Ni2Ge [P63/mmc], element: Ni; r2SCAN, initial state alone; site-averaged Ni 2p3/2 BE (initial-state approximation) 852.63 eV; range of initial-state Ni 2p3/2 binding energies across sites 0.28 eV